{"compound": "ZnPtSr", "space_group": "P4/nmm, #129", "system": "V_Sr^{0}, supercell of 24 atoms", "method": "HSE06", "electronic DOS in a window of about ±0.4 eV centered on the Fermi energy [states/eV per atom]": 0.291}
{"compound": "orthorhombic copper germanium selenide", "system": "Al_Ge, site fraction 1/5", "method": "PBEsol", "remark": "doubtful: it relaxed to a cell whose proportions differ from the given one's by over 8%", "electronic DOS in a window of about ±0.4 eV centered on the Fermi energy [states/eV per atom]": 0.245}
{"compound": "Cu2YCaGe2", "space_group": "P-3m1, #164", "system": "V_Cu^{0}, supercell of 24 atoms", "method": "r2SCAN", "electronic DOS in a window of about ±0.4 eV centered on the Fermi energy [states/eV per atom]": 0.487}
{"compound": "Ga3PtY3", "space_group": "P-1, #2", "method": "PBEsol", "electronic DOS in a window of about ±0.4 eV centered on the Fermi energy [states/eV per atom]": 0.726}